Calculated properties

Task: estimate the DFT-r2SCAN result for Ru substituting for Cu in stannite Cu2CdGeSe4 in I-42m (6.25% Ru).
Answer: net spin magnetic moment per cell 3 Bohr magnetons and largest single-site spin moment (m<sub>max</sub>) 1.901 Bohr magnetons

Task: estimate the DFT-PBEsol result for a Sb-for-Se substitution in Al<sub>2</sub>MgSe<sub>4</sub> in I-42m (sublattice concentration 1/20).
Answer: net spin magnetic moment per cell 1 Bohr magnetons and largest single-site spin moment (m<sub>max</sub>) 0.296 Bohr magnetons

Q: What does DFT-r2SCAN give for a neutral vacant Mg site (site 1 of 2) in Zn<sub>4</sub>Mg<sub>2</sub>S<sub>5</sub>Se in Cm (simulation box of 36 atoms) (remark: doubtful: the moment doesn't fit the electron count, so bands are partly filled on this k-mesh)?
A: The net spin magnetic moment per cell is 1.161 Bohr magnetons and the largest single-site spin moment (m<sub>max</sub>) is 0.201 Bohr magnetons.

Task: estimate the DFT-r2SCAN result for S substituting for F in Cs2KCuF6 in Fm-3m (1 in 24).
Answer: net spin magnetic moment per cell 9 Bohr magnetons and largest single-site spin moment (m<sub>max</sub>) 1.223 Bohr magnetons

Task: estimate the DFT-PBEsol result for a Ti-for-Sc substitution in AlScLu<sub>2</sub>O<sub>6</sub> in C2/m (sublattice concentration 1/4).
Answer: net spin magnetic moment per cell 1 Bohr magnetons and largest single-site spin moment (m<sub>max</sub>) 0.642 Bohr magnetons

Q: What does DFT-r2SCAN give for a vanadium-for-Si substitution in beta-Y<sub>2</sub>Si<sub>2</sub>O<sub>7</sub> in C2/m (sublattice concentration 1/6)?
A: The net spin magnetic moment per cell is 1 Bohr magnetons and the largest single-site spin moment (m<sub>max</sub>) is 0.776 Bohr magnetons.

Task: estimate the DFT-HSE06 result for a neutral vacant Pt site in β-PtO<sub>2</sub> in Pnnm (simulation box of 24 atoms).
Answer: net spin magnetic moment per cell 4 Bohr magnetons and largest single-site spin moment (m<sub>max</sub>) 0.590 Bohr magnetons

Q: What does DFT-HSE06 give for As substituting for S (site 2 of 3) in a sheet of WMoS3Se (8.33% As) (remark: doubtful)?
A: The net spin magnetic moment per cell is 0.000 Bohr magnetons and the largest single-site spin moment (m<sub>max</sub>) is 0.000 Bohr magnetons.

Task: estimate the DFT-r2SCAN result for a neutral vacant As site (site 2 of 7) in Al<sub>3</sub>Ga<sub>2</sub>In<sub>2</sub>As<sub>7</sub> in Cm (simulation box of 56 atoms) (remark: doubtful: the moment doesn't fit the electron count, so bands are partly filled on this k-mesh).
Answer: net spin magnetic moment per cell 0.778 Bohr magnetons and largest single-site spin moment (m<sub>max</sub>) 0.080 Bohr magnetons

Task: estimate the DFT (LDA) result for a neutral vacant Y site (site 1 of 2) in Y<sub>2</sub>H<sub>2</sub>BrI<sub>3</sub> in P3m1 (simulation box of 32 atoms) (remark: doubtful).
Answer: net spin magnetic moment per cell 1.097 Bohr magnetons

Task: estimate the WC result for a Si-for-P substitution in CaK<sub>3</sub>HP<sub>2</sub>O<sub>8</sub> in C2/m (sublattice concentration 1/8).
Answer: net spin magnetic moment per cell 0.995 Bohr magnetons and largest single-site spin moment (m<sub>max</sub>) 0.223 Bohr magnetons

Q: What does AM05 give for a neutral vacant Ti site in TiSi<sub>4</sub>C<sub>5</sub> in I-4 (simulation box of 40 atoms)?
A: The net spin magnetic moment per cell is 2 Bohr magnetons and the largest single-site spin moment (m<sub>max</sub>) is 0.203 Bohr magnetons.

Q: What does DFT-PBEsol give for Gd substituting for Y (site 2 of 3) in monoclinic Y2O3 in C2/m (1 in 18)?
A: The net spin magnetic moment per cell is 7 Bohr magnetons and the largest single-site spin moment (m<sub>max</sub>) is 6.839 Bohr magnetons.

Task: estimate the SCAN+rVV10 result for an Ag-for-Mg substitution in Cr<sub>3</sub>InMg<sub>2</sub>S<sub>8</sub> in R-3m (sublattice concentration 1/4) (remark: not the ground state).
Answer: net spin magnetic moment per cell 17 Bohr magnetons and largest single-site spin moment (m<sub>max</sub>) 2.975 Bohr magnetons

Q: What does MS1 give for a Se-for-Br substitution in ordered ScSBr<sub>0.5</sub>I<sub>0.5</sub> in Pmm2 (sublattice concentration 1/4)?
A: The net spin magnetic moment per cell is 1 Bohr magnetons and the largest single-site spin moment (m<sub>max</sub>) is 0.492 Bohr magnetons.

Task: estimate the DFT (LDA) result for a neutral vacant P site (next to 3 Ga and 1 In) in ordered In<sub>0.5</sub>Ga<sub>0.5</sub>P in P3m1 (simulation box of 36 atoms) (remark: doubtful).
Answer: net spin magnetic moment per cell 0.240 Bohr magnetons and largest single-site spin moment (m<sub>max</sub>) 0.042 Bohr magnetons